Simulation summary

Crystal & System & Method & Remark & Energy change from the stoichiometric interface (relative to N2 at 0 K, uncorrected) [eV per N added] \\
\hline
a shorted capacitor of wurtzite AlN (0001) between Ti-ended TiN(111) electrodes & 8 cation planes thick, rock-salt TiN strained to fit the film, abrupt single-domain model, with 1/3 N added for each outermost cation at its top interface, polarized away from the top interface & LDA on r2SCAN+rVV10 geometries & not checked against measurements; includes any change in the interface's reconstruction & 0.44 \\
Rh(111)/Pca2_1-Hf$_{0.5}$Zr$_{0.5}$O$_{2}$(111)/Rh(111) junction in short circuit & 6 cation planes thick, ordered alloy, fcc Rh strained to fit the film, abrupt single-domain model, polarization counted from cubic fluorite, with 1/2 N added for each outermost cation at its top interface, polarized toward the top interface & PBEsol with a finer k-mesh on r2SCAN+rVV10 geometries & not checked against measurements; includes any change in the interface's reconstruction & -0.37 \\